Within r²SCAN+U, Na₃HfWO₅ (space group C2/m) is found to have a bulk modulus of 98 GPa.

Within r²SCAN, Mn2Ir (space group I41/amd) is found to have a bulk modulus of 161 GPa.

Within r²SCAN, VMoN2 (space group P63/mmc) is found to have a bulk modulus of 293 GPa.

Mn₅SiO₁₂ (space group Cmmm) was studied in r²SCAN, where its bulk modulus equals 265 GPa.